DFT results

GeSi3 (space group P2/m, no. 10), (001)-plane biaxial strain: +0.8%
functional: r2SCAN
volume per atom: 20.9 Å³ per atom

intermetallic W2IrPt (space group Pmm2, no. 25)
functional: optB88-vdW
volume per atom: 15.4 Å³ per atom

K6CO (space group P-6m2, no. 187)
functional: PBEsol
volumetric mass density: 1.850 g/cm3
nearest-neighbor distance averaged over all atoms: 2.838 Å
unit-cell parameter a: 5.530 Å
unit-cell parameter c: 8.898 Å
mean O-site bond distance (CN = 5): 2.988 Å

stishovite (silica)
functional: rigid-ion Morse (force field)
B_0: 297 GPa
observed: bulk modulus 314 GPa (stishovite)

Zr2InC MAX phase (space group P63/mmc), -1.5% biaxial strain in the (0001) plane
functional: r2SCAN
unit-cell parameter a: 3.313 Å
unit-cell parameter c: 15.16 Å
volumetric mass density: 7.128 g/cm3
nearest-neighbor distance averaged over all atoms: 2.509 Å
shortest Zr–X distance (X in the first shell): 2.285 Å
maximum distance from Zr to its first-shell neighbors: 2.285 Å
observed: unstrained Zr2InC (MAX phase, P63/mmc): a = 3.34, c = 14.91 Å; unstrained Zr2InC (P63/mmc): density 7.1 g/cm³ (theoretical density from lattice parameters)

Fe7Co (space group P2/m), -1% uniaxial strain along [010]
functional: MEAM (force field)
volume per atom: 11.6 Å³ per atom

chromium nickel telluride (CrNiTe2) (space group P-3m1, no. 164)
functional: PBEsol
total magnetic moment per atom: 0.65 μ_B/atom

niobium tungsten selenide (NbWSe4) (space group Cmmm, no. 65)
functional: PBEsol
unit-cell parameter a: 8.790 Å
unit-cell edge length b: 8.858 Å
unit-cell parameter c: 3.345 Å
volumetric mass density: 7.557 g/cm3
nearest-neighbor distance averaged over all atoms: 2.501 Å

hafnium zirconium oxide (HfZr3O8) (space group I4/mmm, no. 139)
functional: r2SCAN
unit-cell parameter a: 5.082 Å
unit-cell parameter c: 10.16 Å
volumetric mass density: 7.342 g/cm3
nearest-neighbor distance averaged over all atoms: 2.196 Å

Hg5Se4Te (space group I-4m2, no. 119), +1% [001] uniaxial strain
functional: PBEsol
mean lateral strain ε_lat: -0.412 %

Na3VO4 (sodium orthovanadate) (space group I-42m, no. 121)
functional: HSEsol
computed E_gap: 5.55 eV

GeSe2 (germanium diselenide), ultrathin sheet
functional: HSE06
computed lowest direct band-gap energy E_dir: 1.801 eV